Simulation summary

Ca1 F5 Pt1 (C2/c) by r²SCAN shifted to the HSE06 gap -> computed absorption onset energy minus bandgap 0.08 eV, photon energy at which the direct absorption coefficient reaches 10 μm⁻¹ 3.05 eV, absorption coefficient at 589 nm from direct transitions 0.00 per μm, ideal PCE at 0.5 μm absorber thickness (direct transitions only) 3.9 %
Ba6As2SeS (P21/c) by r²SCAN+rVV10 shifted to the HSE06 gap -> computed absorption onset energy minus bandgap 0.16 eV, photon energy at which the direct absorption coefficient reaches 10 μm⁻¹ 0.73 eV, absorption coefficient at 589 nm from direct transitions 9.1 per μm, ideal PCE at 0.5 μm absorber thickness (direct transitions only) 9.8 %
Ac1 O9 Pu2 Rb3 (P$\bar{3}$m1) by r²SCAN shifted to the HSE06 gap -> computed absorption onset energy minus bandgap 0.06 eV, photon energy at which the direct absorption coefficient reaches 10 μm⁻¹ 3.75 eV, absorption coefficient at 589 nm from direct transitions 0.00 per μm, ideal PCE at 0.5 μm absorber thickness (direct transitions only) 7.7 %
K2 Se6 Tc3 (C2/c) by r²SCAN shifted to the HSE06 gap -> computed absorption onset energy minus bandgap 0.18 eV, photon energy at which the direct absorption coefficient reaches 10 μm⁻¹ 2.14 eV, absorption coefficient at 589 nm from direct transitions 8.5 per μm, ideal PCE at 0.5 μm absorber thickness (direct transitions only) 24.5 %
Fe1 Mg1 Mn5 O12 (P1) by r²SCAN+U+rVV10 shifted to the HSE06 gap -> computed absorption onset energy minus bandgap 0.22 eV, photon energy at which the direct absorption coefficient reaches 10 μm⁻¹ 3.78 eV, absorption coefficient at 589 nm from direct transitions 0.00 per μm, ideal PCE at 0.5 μm absorber thickness (direct transitions only) 10.7 %
Cs2Ag2NpSe4 (C2/m) by r²SCAN+rVV10 shifted to the HSE06 gap -> computed absorption onset energy minus bandgap 0.28 eV, photon energy at which the direct absorption coefficient reaches 10 μm⁻¹ 2.28 eV, absorption coefficient at 589 nm from direct transitions 4.3 per μm, ideal PCE at 0.5 μm absorber thickness (direct transitions only) 23.6 %
Mo1 S1 Se3 W1 (P3m1) by r²SCAN+rVV10 shifted to the HSE06 gap -> computed absorption onset energy minus bandgap 1.08 eV, photon energy at which the direct absorption coefficient reaches 10 μm⁻¹ 2.09 eV, absorption coefficient at 589 nm from direct transitions 11 per μm, ideal PCE at 0.5 μm absorber thickness (direct transitions only) 7.0 %
Ba3Sn2 (P43212) by r²SCAN shifted to the HSE06 gap -> computed absorption onset energy minus bandgap 0.17 eV, photon energy at which the direct absorption coefficient reaches 10 μm⁻¹ 0.98 eV, absorption coefficient at 589 nm from direct transitions 47 per μm, ideal PCE at 0.5 μm absorber thickness (direct transitions only) 22.4 %
Cl4 Cs1 Cu1 K1 (P2$_1$/m) by r²SCAN+rVV10 shifted to the HSE06 gap -> computed absorption onset energy minus bandgap 0.01 eV, photon energy at which the direct absorption coefficient reaches 10 μm⁻¹ 2.54 eV, absorption coefficient at 589 nm from direct transitions 0.00 per μm, ideal PCE at 0.5 μm absorber thickness (direct transitions only) 11.4 %
Rb2 Se1 Sn1 Te2 (P$\bar{1}$) by r²SCAN+rVV10 shifted to the HSE06 gap -> computed absorption onset energy minus bandgap 0.17 eV, photon energy at which the direct absorption coefficient reaches 10 μm⁻¹ 2.68 eV, absorption coefficient at 589 nm from direct transitions 0.00 per μm, ideal PCE at 0.5 μm absorber thickness (direct transitions only) 12.8 %
Be1 Cs2 Rb2 Sb2 (R$\bar{3}$m) by r²SCAN+rVV10 shifted to the HSE06 gap -> computed absorption onset energy minus bandgap 0.43 eV, photon energy at which the direct absorption coefficient reaches 10 μm⁻¹ 2.48 eV, absorption coefficient at 589 nm from direct transitions 0.28 per μm, ideal PCE at 0.5 μm absorber thickness (direct transitions only) 15.2 %
Cu1 Fe1 O7 V2 (C2) by r²SCAN+U shifted to the HSE06 gap -> computed absorption onset energy minus bandgap 0.02 eV, photon energy at which the direct absorption coefficient reaches 10 μm⁻¹ 1.43 eV, absorption coefficient at 589 nm from direct transitions 15 per μm, ideal PCE at 0.5 μm absorber thickness (direct transitions only) 33.0 %